r2SCAN+U gives PbCrSbO6 (P-31c) a sizes of spin moments (with spin-orbit coupling, Cr) of 2.38 μB.